Within DFT (r2SCAN), a germanium vacancy in germanium-I (at the measured lattice, charge 0) (remark: such values missed their lab check; the ground state's spin is unsure; one k-point can split like atoms by about 0.3 eV) is found to have an initial-state shift in Ge 2p core-electron binding energy (ΔCEBE) from its perfect-crystal value, for a single atom 2.0 Å from the defect center of -0.61 eV, an initial-state Ge 2p core-level binding-energy shift relative to the perfect crystal, averaged over 3 atoms 2.1 Å from the defect center of 0.09 eV, a Ge 2p binding-energy shift from the defect-free crystal in the initial-state approximation (average of 3 atoms 3.9 Å from the defect center, 3rd highest shift of 3 distinct groups at that distance) of -0.27 eV, an initial-state Ge 2p core-level binding-energy shift relative to the perfect crystal, averaged over 3 atoms 3.9 Å from the defect center (2nd highest value among 3 site types at that distance) of -0.19 eV, a germanium 2p initial-state chemical shift in binding energy, referenced to the perfect host and averaged over the 6 atoms in the highest-valued of 3 distinct sets located 3.9 Å from the centre of the defect of -0.03 eV and an initial-state shift in Ge 2p core-electron binding energy (ΔCEBE) from its perfect-crystal value, for a single atom 4.7 Å from the defect center of -0.17 eV.
A phosphorus atom occupying a germanium lattice site in zinc-blende SiGe (an ordered alloy, charge +1) was studied in DFT (r2SCAN) (remark: such values missed their lab check; one k-point can split like atoms by about 0.3 eV), where its initial-state Ge 2p core-level binding-energy shift relative to the perfect crystal, averaged over 11 atoms 3.9 Å from the defect center equals 0.32 eV.